Simulation summary

r2SCAN meta-GGA gives BAs (space group F-43m) doped with C to 2.3×10²¹ cm⁻³ (6.25% substitution of B) (neutral dopants in a periodic supercell, undoped r2SCAN lattice parameters, without SOC) (remark: not checked against measurements; the band is ill-defined at some k-points; the Fermi level is uncertain) a Fermi level relative to the conduction band minimum of 0.405 eV.
ωB97M-V//ωB97X-D3(BJ) gives gaseous CoCp(NCMe) (name: (acetonitrile)(cyclopentadienyl)cobalt) (remark: a ground state's spin is unsure; spin-contaminated) a change in anion energy upon geometry optimization from the neutral structure of -0.63 eV.
r2SCAN+rVV10 gives the reaction O-Sn(tBu)(NMe2)2* + H2O → O-Sn(tBu)(NMe2)(OH)* + HNMe2 (co-reactant's ligand exchange; following O-H* + Sn(tBu)(NMe2)3 → O-Sn(tBu)(NMe2)2* + HNMe2; the grafted Sn is bonded to one O and one OH of the surface) on β-Ga₂O₃(010), hydroxylated, terminal OH 5.8 nm⁻², bridging OH 5.8 nm⁻² (A = 1.37 nm² per surface cell) (remark: not checked against measurements) a pre-reaction adsorption energy, negative when bound of -0.88 eV, a reaction energy from separated reactants to separated products of 0.21 eV, an energy of the separated products relative to the separated reactants, at the best site found of -0.52 eV, an energy of reaction from isolated reactants to adsorbed products, before any product desorbs of -0.16 eV and a product desorption energy of 0.37 eV.
HSE06-D3(BJ)//r2SCAN+rVV10 predicts that the etch step (*Si)2(*SiH)Si(NH2) + HBr(g) → (*Si)2(*SiH)SiBr + NH3(g) (HBr replacing NH2) on silicon (100)-(2×1) surface whose dimers each carry one NH₂ and one H, with NH₂ always on the same side of the row (simulation cell of 1.18 nm²) (remark: not checked against measurements) has a reaction energy from separated reactants to separated products of -0.88 eV, a ΔE_rxn from isolated reactants to adsorbed products (before desorption) of -1.12 eV and a desorption energy of the gas-phase product of 0.24 eV.
ωB97M-V/SMD//B3LYP-D4 predicts that TS2, aqueous hydrolysis of Si-N by water in the cluster SiF₃-NHSiH₃ (silicon nitride model) (2 further explicit waters, in pure water, associative path; at this point: Si-O forms) has a Si–N(leaving group) Wiberg bond index of 0.76, an IAO charge on the central Si atom of 1.96 e, a leaving-nitrogen IAO charge of -1.19 e and a Wiberg index of the developing Si···O bond of 0.11.
PBEsol (partly with r2SCAN force constants) + T-matrix and Boltzmann transport gives erbium replacing gallium in gallium antimonide (charge state 0, off-center Er resembling a vacancy-interstitial pair, defect density 1e20 cm⁻³) (remark: the same calculation in r2SCAN missed its lab check; from a small supercell, whose images affect the defect strongly; the host's gap nearly or wholly closes in this functional) a mean phonon-defect scattering rate τ⁻¹ at 0.5 THz from the force-constant perturbation VK alone of 0.38 ns⁻¹, a mean phonon-defect scattering rate τ⁻¹ at 1 THz from the force-constant perturbation VK alone of 36 ns⁻¹, a mean phonon-defect scattering rate τ⁻¹ at 1.5 THz from the force-constant perturbation VK alone of 82 ns⁻¹, a mean phonon-defect scattering rate τ⁻¹ at 2 THz from the force-constant perturbation VK alone of 120 ns⁻¹ and a mean phonon-defect scattering rate τ⁻¹ at 3 THz from the force-constant perturbation VK alone of 170 ns⁻¹.
HISS predicts that a Si dangling bond (backed by two Si and one O) near the interface of Al2O3 on Si(001) (0.6 Å into the Si from interface 2, the lower (001) face of Si against Al2O3, total charge 0, reaction: Si• + HF → Si-F + H) (remark: one path at one site in one model; the released atom ends up bonded, not free; an end point may not be fully relaxed; the path dips below its start; not checked against measurements) has a ΔE_rxn of -0.73 eV.
DFT (PBEsol) gives platinum interstitial migration in wurtzite beryllium oxide in P6₃mc, no. 186 (path: the lowest for long-range travel within one plane, charge 0) (remark: not checked against measurements) a barrier height for migration of 1.07 eV.